Formula; Case; Theory; Remark; Result
amorphous SiO2 with 4.1 F per nm²; "etch step (*O)SiF3 + Cl(g) → *O• + SiClF3(g) (Cl• breaking the last Si-O back bond, from the Si side; once the site has reacted with 1 HF), at a site where one Si atom starts bonded to F at 1.56, F at 1.56, F at 1.57, O at 1.60 Å, 1.45 nm² cell"; r2SCAN+rVV10; "one patch of a glass that a learned potential made; one site of one small amorphous model; the surface is metastable, as it has a lower form; without the halogen atom's spin-orbit coupling"; "ZPE(TS) − ZPE(separated reactants) -0.01 eV; ZPE correction to the adsorption energy before reaction 0.01 eV; zero-point energy correction to the reaction energy, from separated reactants to separated products -0.04 eV"
amorphous InGaZnO4; reaction Zn-O + NH3 → Zn-NH2 + H-O of one molecule with one Zn-O bond, at one 1.95 Å bond picked for a low transition state and for a low product, with the attacked Zn bonded to 4 O, and the leaving O to 2 Zn, 1 Ga and 1 In at angles of 90°, 104° and 157° to the bond; r2SCAN+rVV10; "a learned potential made the glass; other bonds change too; rough, as the saddle's unstable mode wasn't resolved; the attacked bond doesn't fully break; a higher saddle may lie on the way"; zero-point energy correction to the transition-state energy relative to the free gas and the empty glass 0.09 eV
a-LaAlO₃; reaction Al-O + H2O → Al-OH + H-O of one molecule with one Al-O bond, at a representative 1.73 Å Al–O bond, attacked Al coordinated by 4 O, leaving O by 2 Al and 2 La at 84°, 118° and 131° to the bond; r2SCAN+rVV10; "a learned potential made the glass; other bonds change too; the attacked bond doesn't fully break"; "zero-point energy correction to the transition-state energy relative to the free gas and the empty glass 0.08 eV; change in zero-point energy on reaction (from the free molecule and the empty glass) 0.09 eV"
a-TiSi₂O₆; reaction Ti-O + NH3 → Ti-NH2 + H-O of one molecule with one Ti-O bond, scission of one typical 1.79 Å bond, first shell of attacked Ti: 4 O, of departing O: 1 Si + 1 Ti, O-centered angle involving this bond 129°; r2SCAN+rVV10; "a learned potential made the glass; the attacked bond doesn't fully break"; zero-point energy correction to the transition-state energy relative to the free gas and the empty glass -0.03 eV